Calculated properties

Crystal; System; Functional; Remark; Result
4H-silicon carbide; B_C-Ga_Si associate, 4H polytype, charge -1, spin 1/2, on the hexagonal site of Si and the quasi-cubic site of C, about Cs symmetry, nucleus: C with 4 Si at 1.87 to 1.90 Å, 2.99 Å from the atom with the most spin, mean of 2 alike; PBEsol on HSE06 geometries; -; "carbon-13 contact hyperfine coupling 11.8 MHz; b(¹³C) (where A∥ = a + 2b) 5.82 MHz; spin density integrated over the atom's Voronoi cell 0.054 electrons"
cubic diamond (carbon); Ni_C defect, charge +1, spin 1/2, about C2v symmetry, nucleus: C with 4 C at 1.51 to 1.55 Å, 2.62 Å from the atom with the most spin, mean of 4 alike; r2SCAN on HSE06 geometries; in a test radical the isotropic part was over 25% off the all-electron value; "carbon-13 contact hyperfine coupling 6.51 MHz; b(¹³C) (where A∥ = a + 2b) 1.41 MHz"